Simulation summary

formula; system; theory; remark; isotropic ⁶⁹Ga hyperfine interaction A_iso [MHz]; ⁶⁹Ga hyperfine tensor eigenvalue closest to zero [MHz]; intermediate-magnitude ⁶⁹Ga A-tensor principal component [MHz]; largest-magnitude ⁶⁹Ga A-tensor principal component [MHz]
amorphous Ga-Zn mixed oxide with a molar Ga-to-Zn ratio of 2:1; "Ga atom (neighbours O at 1.88, 1.91, 1.96, 2.01 and 2.04 Å; nearest metal Ga at 2.86 Å; 4.31 Å from the defect) at an O vacancy (charge +1; the missing O was bonded to 2 Ga and 1 Zn; nearest metals Ga at 1.8 Å, Zn at 1.9 Å, Ga at 2.2 Å, Ga at 2.7 Å and Zn at 3.3 Å)"; DFT-r2SCAN; "not checked against measurements; a learned potential made the glass; this method's Ga and In couplings were 30 to 70% too small in two measured radicals; the isotropic part lacks core polarization; this form is never the stable one in HSE06"; 99.0; 95.0; 95.0; 105